DFT results

Q: What does DFT-r2SCAN give for Ba2MgCrO6 (Fm-3m, no. 225)?
A: The heat of formation is -2.6 eV/atom.

Task: estimate the DFT (LDA) result for VZrTa2Ge2 (I4mm, no. 107) (remark: doubtful: it includes the strain energy of another functional's geometry).
Answer: heat of formation -0.4 eV/atom

Q: What does r2SCAN+rVV10 give for CaCu3B (P4mm, no. 99)?
A: The heat of formation is 0.0 eV/atom.

Task: estimate the DFT-HSE06 result for Hf4CoPd (P4/mmm, no. 123).
Answer: heat of formation -0.4 eV/atom

Q: What does SCAN+rVV10 give for SrLaN4 (C2, no. 5) (remark: doubtful: it includes the strain energy of another functional's geometry)?
A: The heat of formation is -0.9 eV/atom.

Task: estimate the DFT-PBEsol result for Cs3InCl6 (R-3, no. 148).
Answer: heat of formation -1.7 eV/atom

Task: estimate the DFT-r2SCAN result for SnGe4C (P3m1).
Answer: heat of formation 0.5 eV/atom

Task: estimate the PET-OMAD-S (machine-learned potential) result for Al2B3N4P (Imm2, no. 44).
Answer: heat of formation -0.9 eV/atom

Q: What does vdW-DF give for TaW2Ru (F-43m, no. 216)?
A: The heat of formation is -0.1 eV/atom.

Task: estimate the DFT-PBEsol result for ordered Lu2Te2.5S0.5 (Pm, no. 6).
Answer: heat of formation -1.4 eV/atom

Task: estimate the MS-PBEl result for SrAs2Se2S2 (P1, no. 1).
Answer: heat of formation -0.7 eV/atom

Task: estimate the MACE-MPA-0 (machine-learned potential) result for Cd5S3Te2 (I-4m2).
Answer: heat of formation -0.6 eV/atom

Task: estimate the MACE-MPA-0 (machine-learned potential) result for Pt2Cu3 (R-3m, no. 166).
Answer: heat of formation -0.1 eV/atom

As measured, HfSi (Pnma) has a formation enthalpy of -142.26 kJ/mol, or -0.73719 eV/atom.
Q: What does AM05 give for FeB-type hafnium monosilicide?
A: The heat of formation is -0.9 eV/atom.

Task: estimate the DFT-r2SCAN result for Cu2Au (Immm, no. 71).
Answer: heat of formation 0.0 eV/atom

Task: estimate the RPA@r2SCAN result for Ba2OsO6 (P-3m1).
Answer: heat of formation -2.1 eV/atom